Computed values

MS0 predicts that a (0001) film of CrAl3 (about 9 Å thick, with In for the outermost Al) (remark: doubtful) has a work function of 4.06 eV.